Computed values

rev-vdW-DF2//r²SCAN+rVV10 gives bis(tert-butylimido)bis(dimethylamido)molybdenum adsorbed on a full inhibitor layer of pyridine (bound by pyridine → C5H4N* + ½ H2; 4.6 per nm²) on bare (110) face of molybdenum (1.54 nm² surface unit cell) (remark: not checked against measurements) an adsorption energy of the intact molecule, negative when bound of -0.65 eV.

r²SCAN+rVV10 gives bis(ethylcyclopentadienyl)ruthenium adsorbed on a full inhibitor layer of hexamethyldisilazane (bound by SiMe3(NHSiMe3) → Si2C6H18N* + ½ H2; 1.7 per nm²), less one molecule per cell, on bare TiN(100) (1.78 nm² cell) (remark: not checked against measurements) an adsorption energy of the intact molecule, negative when bound of -1.33 eV.

rev-vdW-DF2//r²SCAN+rVV10 predicts that MoO2Cl2 adsorbed on a full inhibitor layer of (dimethylamino)trimethylsilane (bound by SiMe3(NMe2) + H* → SiC3H9* + C2H7N; 2.5 per nm²), less one molecule per cell, on a-HfO2 with an OH site density of 6.7 sites/nm² (1.19 nm² surface unit cell) (remark: not checked against measurements; one patch of a glass that a learned potential made) has an adsorption energy of the intact molecule, negative when bound of -1.21 eV.

RPBE//r²SCAN+rVV10 predicts that HfI4 adsorbed on bare W(110) (1.13 nm² cell) (remark: not checked against measurements) has an adsorption energy of the intact molecule, negative when bound of -2.66 eV.

ωB97M-V//r²SCAN+rVV10 gives NH3 adsorbed on a full inhibitor layer of acetic acid (bound by AcOH + OH* → C2H3O2* + H2O; 3.4 per nm²) on a-SiO2 with an OH site density of 4.1 sites/nm² (1.45 nm² surface unit cell) (remark: r2SCAN+rVV10 missed its lab check on layers' densities and losses; one patch of a glass that a learned potential made; the slab has a lower form) an adsorption energy of the intact molecule, negative when bound of -0.48 eV.

rev-vdW-DF2//r²SCAN+rVV10 gives (cyclopentadienyl)trimethoxohafnium adsorbed on amorphous Al2O3 with 7.2 OH per nm² (1.11 nm² cell) (remark: not checked against measurements; one patch of a glass that a learned potential made; the slab has a lower form) an adsorption energy of the intact molecule, negative when bound of -1.63 eV.

ωB97M-V//r²SCAN+rVV10 gives tricarbonyl(trimethylenemethane)ruthenium adsorbed on a full inhibitor layer of butanoic acid (bound by nPrCOOH + NH2* → C4H7O2* + NH3; 4.3 per nm²), less one molecule per cell, on amorphous Si3N4 with 4.3 NH2 and 4.3 NH per nm² (1.16 nm² cell) (remark: not checked against measurements; one patch of a glass that a learned potential made; the slab has a lower form) an adsorption energy of the intact molecule, negative when bound of -0.66 eV.

rev-vdW-DF2//r²SCAN+rVV10 predicts that methoxo(methyl)bis(methylcyclopentadienyl)hafnium adsorbed on a full inhibitor layer of pyridine (bound by pyridine → C5H4N* + ½ H2; 4.7 per nm²) on bare (111) face of copper (1.48 nm² surface unit cell) (remark: not checked against measurements) has an adsorption energy of the intact molecule, negative when bound of -0.61 eV.

HSE06-D3(BJ)//r²SCAN+rVV10 predicts that tetrakis(dimethylamido)titanium adsorbed on a full inhibitor layer of (dimethylamino)trimethylsilane (bound by SiMe3(NMe2) + H* → SiC3H9* + C2H7N; 3.4 per nm²), less one molecule per cell, on amorphous TiO2 with 4.1 OH per nm² (1.46 nm² cell) (remark: not checked against measurements; one patch of a glass that a learned potential made) has an adsorption energy of the intact molecule, negative when bound of -0.89 eV.

optB88-vdW//r²SCAN+rVV10 gives methoxo(methyl)bis(methylcyclopentadienyl)hafnium adsorbed on a full inhibitor layer of acetic acid (bound by AcOH → C2H3O2* + ½ H2; 7.6 per nm²) on bare Ru(0001) (1.57 nm² cell) (remark: not checked against measurements) an adsorption energy of the intact molecule, negative when bound of -0.80 eV.

optB88-vdW//r²SCAN+rVV10 gives aniline adsorbed on Cu2O(100) slab with 5.6 bridge-bonded OH per nm² (native Cu oxide model) (1.43 nm² surface unit cell) (remark: not checked against measurements) an adsorption energy of the intact molecule, negative when bound of -0.91 eV.

r²SCAN+rVV10 predicts that MoO2Cl2 adsorbed on a full inhibitor layer of 3-hexyne (bound by hexyne → C6H9* + ½ H2; 3.0 per nm²) on bare (111) face of platinum (1.67 nm² surface unit cell) (remark: not checked against measurements) has an adsorption energy of the intact molecule, negative when bound of -0.73 eV.